Calculated properties

compound; symmetry; case; functional; remark; result
Zr2As; I4/mmm; -; PET-OMAD-S (machine-learned potential); without LO-TO splitting; ω_max(Γ) 279 cm⁻¹
SnSiO4; I-4; +1.5% biaxial strain in the (001) plane; GGA-PBEsol; -; "strain energy Es 0.348 meV atom⁻¹; mean in-plane normal stress in the tension-positive convention 0.392 GPa"